Computed values

Fe2Ni9Sn (space group P4/mmm) | r2SCAN | total magnetic moment per atom 0.96 μB per atom
Hf5Mn4Pt (space group P4/mmm) | r2SCAN | total magnetic moment per atom 0.00 μB per atom
Fe4Ti2O9 (space group P1) | r²SCAN+U | total magnetic moment per atom 0.33 μB per atom
PuSnCl5 (space group P21/m) | r²SCAN+rVV10 | total magnetic moment per atom 0.71 μB per atom
CePuBr5 (space group P21/m) | r²SCAN+rVV10 | total magnetic moment per atom 1.00 μB per atom
CrO(PO4) (space group Cc) | r²SCAN+U | total magnetic moment per atom 0.00 μB per atom
TlAlIrO6 (space group P-31c) | r2SCAN | total magnetic moment per atom 0.00 μB per atom
La5Ru (space group C2/m) | r2SCAN | total magnetic moment per atom 0.00 μB per atom